- GaIn₄AsPSb₃ (Pm, No. 6): PBEsol mixing energy relative to GaIn₄As₂Sb₃ and GaIn₄P₂Sb₃ in the R3m structure -0.281 meV atom⁻¹
- Pd2AuGa2 (P4/mbm), (100) surface, 7.1 Å film: r²SCAN E_vac − E_F 4.70 eV
- Ba₂LaFeO₆ (Fm-3m, No. 225), zirconium on the lanthanum site, 1 in 4: r²SCAN (remark: doubtful: two programs disagree under PBEsol) total spin moment m_s of the cell 13 μB
- LiAgAl₂Se₄ (I-4, No. 82), neutral silver-on-aluminum antisite defect (site 1 of 2), 32-atom cell: r²SCAN mean outward relaxation of the nearest neighbours around the defect 0.183 angstrom, largest host-atom relaxation distance 0.190 angstrom
- InAu3Sn (Pmmn): r²SCAN ΔH_f -0.14 eV per atom
- Ba2LuInO5 (Cm): SevenNet-l3i5+D3(BJ) (machine-learned potential) ΔH_f -2.66 eV per atom
- ScHf₃Zn₈ (P3m1, No. 156), neutral carbon at an interstitial site, 36-atom cell, from the pure elements: WC (remark: doubtful: it includes the strain energy of another functional's geometry) formation energy 1.04 eV
- PbSnSe₂ (P-1, No. 2), phosphorus on the selenium site (next to 2 Pb and 4 Sn), 1 in 12: PBEsol unit cell dimension a 4.236 angstrom, length of lattice vector b 7.283 angstrom, unit-cell parameter c 11.21 angstrom, average nearest-neighbor distance at the 6-coordinate dopant site 2.855 angstrom, atomic volume change ΔΩ/Ω_0 -1.563 %
- InGa3PSb3 (P1), (010) surface, 10.7 Å film: r2SCAN+SOC calculated E_g (direct) 0.806 eV
- HfZrMo, (100) film, about 8 Å thick: LDA E_vac − E_F 3.06 eV
- YPt4GaAl2 (R-3m): TM average DOS within approximately ±0.4 eV of the Fermi level 0.262 states/eV per atom
- AgTlS₂ (I-42d, No. 122): PET-MAD-S 1.6 (machine-learned potential) elastic stiffness constant C44 20.00 GPa, Poisson's ratio (Hill) 0.389, aggregate compressional wave velocity V_P 3.382 km s⁻¹, aggregate shear-wave velocity V_S 1.439 km s⁻¹, Debye temperature from elastic wave velocities 164.2 K
- (0 1 0)-oriented Na₃Sr₂CaSb₂Bi surface (Amm2, No. 38), 20.9 Å film: r²SCAN electron affinity χ 1.98 eV
- Hf₂MoRu (P4/mmm, No. 123), nickel on the ruthenium site, 1 in 8: SG4 average DOS within approximately ±0.4 eV of the Fermi level 0.853 states/eV per atom
- (1 0 0)-oriented Nb₆PtGa surface (I4/mmm, No. 139), 11.9 Å film: HSE12s average DOS within approximately ±0.2 eV of the Fermi level 0.802 states/eV per atom
- (1 0 0)-oriented BeZn₃Se₄ surface (I-42m, No. 121), 11.0 Å film: HSE06 calculated electronic band gap 1.93 eV
- (10-11)-oriented GdGa₂ surface (P6/mmm, No. 191), 10.8 Å film: HSE06 calculated electronic band gap 0.00 eV
- TiNi₄Au (F-43m, No. 216), neutral gold vacancy, 24-atom cell: r2SCAN+rVV10 average DOS within approximately ±0.4 eV of the Fermi level 0.786 states/eV per atom
- Cd₃ZnSe₄ (Amm2, No. 38), antimony on the cadmium site (site 2 of 2), 1 in 12: r²SCAN unit cell dimension a 4.226 angstrom, length of lattice vector b 8.527 angstrom, unit-cell parameter c 12.20 angstrom, average nearest-neighbor distance at the 4-coordinate dopant site 2.852 angstrom, atomic volume change ΔΩ/Ω_0 0.877 %
- CsBiSTe (R3m, No. 160): HSE06 unit cell dimension a 4.386 angstrom, unit-cell parameter c 25.55 angstrom, density 5.870 g cm⁻³, average nearest-neighbor distance ⟨d_NN⟩ 3.099 angstrom, shortest nearest-neighbor distance 2.917 angstrom
- Hf₄Pt₄AlInSb₂ (I-4, No. 82): LAK (remark: doubtful: it includes the strain energy of another functional's geometry) ΔH_f -1.06 eV per atom
- trigonal Na3InCl6 (P-31c), (0001) surface, 12.4 Å film: PBEsol electron affinity χ 4.35 eV
- MnFe₅Co₂ (Cmm2, No. 35): HSE06 calculated electronic band gap 0.00 eV
- (1 0 0)-oriented SrMg₂Bi₂ surface (C2/m, No. 12), 9.8 Å film: PBEsol surface energy per unit area 0.67 J/m^2